compound & space group & functional & formation energy [eV/atom] \\
\hline
TiReB & Cmcm & GGA-PBE & -0.70 \\
Br6KLuRb2 & Pc & r2SCAN+rVV10 & -2.04 \\
KNaS4Tl2 & P4/mcc & r²SCAN & -0.71 \\
BaLaTe2 & P6_3/mmc & GGA-PBE & -1.66 \\
AgBaN & P4_2/mmc & HSE & -0.11 \\
Co3F12Rb4 & C2/m & r2SCAN+U & -2.62 \\
BaN4P2 & P-31m & GGA-PBE & -0.82 \\
F6LuMo & P4/m & r²SCAN & -3.44 \\
YMgCu & P-62m & r²SCAN & -0.20 \\
Fe2Mn3Se6 & P31m & r²SCAN & -0.63 \\
WReFe2B2 & Pmn21 & r²SCAN & -0.25 \\
Li3AgO2 & Iba2 & r²SCAN & -1.49 \\
Mn3Cl5F & P-1 & r2SCAN+U+rVV10 & -1.80 \\
Ni12Al & R-3 & r²SCAN & -0.11 \\
Cl2NTi2 & P-3m1 & GGA-PBE & -1.67 \\
LuO4Ta & P2/c & r²SCAN & -3.46 \\
AsLaOSe2 & P2_1/m & r²SCAN & -1.77 \\
F6Li2Pd & P-31m & r2SCAN+rVV10 & -2.26 \\
CaKSb & Pnma & GGA-PBE & -0.81 \\
AuCl6CuK2 & P2_1/c & HSEsol & -1.16 \\
I6PdPt2 & P-1 & r2SCAN+rVV10 & -0.17 \\
ordered Mg0.5Cd0.5Zr3 & P4/mmm & r2SCAN+rVV10 & -0.03 \\
Sr3Cr10O16 & P21/m & r2SCAN+U & -2.33 \\
Bi7Pr & P4/nmm & r²SCAN & -0.21 \\